TlBiS2 in R-3m, (11-20) surface, 4.1 Å film | GGA-PBEsol | mean nearest-neighbour (NN) spacing 2.655 Å | film thickness measured between the outermost atomic centers 2.446 Å | shortest interatomic distance d_min 2.540 Å
ZrN in P6_3/mmc, no. 194, (10-10) face, 5.5 Å thin film | GGA-PBEsol | mean nearest-neighbour (NN) spacing 2.189 Å | film thickness measured between the outermost atomic centers 4.049 Å | shortest interatomic distance d_min 2.170 Å